r²SCAN run on cadmium zinc oxide (CdZn7O8) in Cm, no. 8, neutral oxygen-site vacancy, oxygen-rich environment finished: formation energy E_f = 3.24 eV
r²SCAN run on yttrium gallium sulfide (Y3GaS6) in Cmc21, no. 36 finished: enthalpy of formation = -2.02 eV/atom
r²SCAN run on Fe-Co-Al compound Fe2CoAl4 in I4/mmm, no. 139 finished: density = 4.90 g cm⁻³, E_hull (compound itself excluded from the hull) = 122 meV atom⁻¹, cohesive energy = 4.27 eV/atom, total density of states (TDOS) at EF = 0.47 per eV per atom
r2SCAN+rVV10 run on ZnIn3AsSe4 in P1 finished: density = 5.41 g cm⁻³, E_hull (compound itself excluded from the hull) = 5 meV atom⁻¹, cohesive energy = 3.25 eV/atom
r²SCAN run on Ag16Mg8Ge7SiO32 in I-4, no. 82 finished: density = 5.65 g cm⁻³, E_hull (compound itself excluded from the hull) = 43 meV atom⁻¹, cohesive energy = 4.37 eV/atom
r²SCAN run on barium niobium vanadium oxide (BaNb2V2O11) in R-3m, no. 166, neutral oxygen-site vacancy finished: vacancy-induced change in total magnetic moment = 0.00 μ_B
DD-r2SCANH with spin-orbit coupling run on lithium magnesium gallium telluride (LiMg2GaTe4) in I-42m, no. 121 finished: calculated band gap = 2.87 eV
r²SCAN run on CeIrCd2 in Cmcm finished: volume = 21.8 Å³ per atom
r²SCAN run on erbium vanadium oxide (ErV3O9) in C2/c, no. 15 finished: volume = 18.0 Å³ per atom
r2SCAN+rVV10 run on Mn6AlGe in C2/m finished: enthalpy of formation = -0.20 eV/atom
the study of a defect (r2SCAN, against HSE06's band edges, with one trapped carrier's self-interaction removed) run on Be4Te3Se in P-4m2, Cu on Be's site finished: defect formation energy (DFE) with EF at the center of the band gap, under defect-favoring growth conditions = 0.04 eV
the study of a defect (r2SCAN+rVV10, against HSE06's band edges) run on CuAu-ordered InGaSb2, germanium-for-antimony substitution finished: defect formation energy (DFE) with EF at the center of the band gap, under defect-favoring growth conditions = 0.19 eV
an optimally tuned hybrid (PBE-based) run on scandium indium fluoride (ScInF6) in R-3, no. 148 finished: tuned SR EXX fraction = 43.0 %, mean-square spread of the Wannier orbital chosen for optimal tuning = 0.63 Å²
r²SCAN run on hafnium tungstate (HfW2O8) in C2/c, no. 15 finished: B0 = 105 GPa; vs lab value: HfW2O8 (α, P213): bulk modulus = 69 GPa (298 K)
r2SCAN, against HSE06's band edges run on In4GeS4 in Pa-3, no. 205, cadmium at an interstitial site finished: donor level below the CBM = 0.27 eV, distance of the deepest charge transition level from the closer band edge = 0.27 eV
r2SCAN+U run on lithium chromium oxide (Li4CrO4) in Cmcm, no. 63 finished: enthalpy of formation = -2.16 eV/atom